Simulation summary

GGA-PBEsol run on Ir8SiO15 (P1), far pair finished: mean density of states in a window of roughly ±0.4 eV centred on EF = 0.573 states/eV per atom, pair binding energy (negative = bound) = -0.461 eV
HSE06+D3 run on YSiTe₃ (P3̄1m), nanosheet, 3 layers finished: calculated band gap Eg = 1.56 eV
PET-OMat-S (machine-learned potential) run on WNiAl intermetallic (Cmmm) (remark: doubtful: it relaxed to a cell whose proportions differ from the given one's by over 8%) finished: G_VRH = 65.42 GPa, E_VRH = 176.7 GPa, Poisson's ratio (Voigt–Reuss–Hill average) = 0.350, longitudinal acoustic velocity (polycrystalline average) = 5.119 km/s, polycrystalline transverse sound velocity = 2.458 km/s, θD from elastic constants = 343.2 K
r2SCAN meta-GGA run on molybdenum manganese gallium carbide Mo₃MnGa₂C₂ (P3m1), neutral N in an interstitial position, 32-atom cell finished: displacement d_max of the most displaced host atom = 0.181 Å
PET-OMat-S (machine-learned potential) run on MgScCu₂Ga₂ intermetallic (P3̄m1), (112̄0) surface plane, 8.5 Å film finished: specific surface energy = 1.28 J m-2
r2SCAN meta-GGA run on Zn₂HgSSe₂ (Imm2) finished: heat of formation = -0.65 eV per atom
r2SCAN+SOC run on C15 Co₂Ti, Na-for-Ti substitution, 1 in 8 finished: mean density of states in a window of roughly ±0.4 eV centred on EF = 1.288 states/eV per atom
HSE06 hybrid DFT run on indium aluminum arsenide InAl₂As₃ (Cmc2₁), neutral Al-on-As antisite (next to 2 Al and 2 In), 36-atom cell, from the pure elements (remark: doubtful: it includes the strain energy of another functional's geometry) finished: formation energy E_f = 3.76 eV
GGA-PBEsol run on In₈Sn intermetallic (I4/mmm), (001) surface plane, 7.5 Å film (remark: doubtful) finished: mean density of states in a window of roughly ±0.2 eV centred on EF = 0.423 states/eV per atom
HISS run on zirconium niobium carbide ZrNb₂C₂, thin film exposing the (100) face, about 10 Å thick (on the ordered crystal's own axes), with B for the outermost C finished: calculated band gap Eg = 0.00 eV
HSE06 hybrid DFT run on magnesium scandium iridium boride Mg₂Sc₂Ir₄B (I4/mmm), (101) surface plane, 4.7 Å film (remark: doubtful: it includes the strain energy of another functional's geometry) finished: specific surface energy = 1.78 J m-2
PBEsol+DMFT run on Sr2MnTeO6 (I4/m), (100) surface, 5.6 Å film (remark: not the ground state) finished: calculated band gap Eg = 1.54 eV
r2SCAN meta-GGA run on zirconium vanadium nitride Zr₂VN₂ (C2/m), (110) surface plane, 12.3 Å film finished: work function φ = 2.87 eV
GGA-PBEsol run on Ga₂PAs (Pm), Se-for-P substitution (site 1 of 4), 1 in 8 finished: calculated widest gap in the density of states around EF = 0.642 eV, calculated energy gap between occupied and unoccupied states = 0.000 eV; vs measured: undoped GaP0.5As0.5 (alloy, F-43m): band gap = 2.05 eV
MACE-MPA-0 (machine-learned potential) run on Y₂CuGa intermetallic (P4/mmm), (110) surface plane, 4.9 Å film finished: specific surface energy = 0.92 J m-2
vdW-DF-cx run on TiW3O8 (P2) finished: mean density of states in a window of roughly ±0.4 eV centred on EF = 0.429 states/eV per atom
vdW-DF run on Hf2CoAu (P21/m) finished: mean density of states in a window of roughly ±0.4 eV centred on EF = 0.613 states/eV per atom
HSE06 hybrid DFT run on NaCl-type NdN (110), 3.5 Å film (remark: doubtful: it includes the strain energy of another functional's geometry) finished: specific surface energy = 0.98 J m-2
r2SCAN+D3(BJ) run on niobium vanadium sulfide Nb₃VS₈ (Imm2) finished: volume per atom = 18.9 Å³/atom
HSE06 hybrid DFT run on lithium scandium titanium oxide LiScTi₂O₆ (Pmc2₁), neutral Ti-on-Sc antisite, 40-atom cell, from the pure elements finished: formation energy E_f = 1.95 eV
r2SCAN meta-GGA run on nickel fluoride NiF₂ (Cmmm), Fe-for-Ni substitution, 1 in 8 finished: a = 6.575 Å, lattice constant b = 6.571 Å, c lattice constant = 3.090 Å, average nearest-neighbor distance at the 6-coordinate dopant site = 2.048 Å, volumetric strain based on volume per atom = 1.060 %
HSE06 hybrid DFT run on SrRhCoO6 (P312), neutral O interstitial, 27-atom cell finished: mean density of states in a window of roughly ±0.4 eV centred on EF = 0.016 states/eV per atom, total spin magnetic moment of the cell = 10 μ_B, maximum site-projected spin moment = 1.185 μ_B
LDA+U run on V₂MnBaK₂O₈ (P3̄m1) finished: maximum site-projected spin moment = 4.566 μ_B
r2SCAN+D3(BJ)-ATM run on titanium silicide Ti₅Si₃ (P6₃/mcm), C-for-Si substitution, 8.33% C finished: mean density of states in a window of roughly ±0.4 eV centred on EF = 0.639 states/eV per atom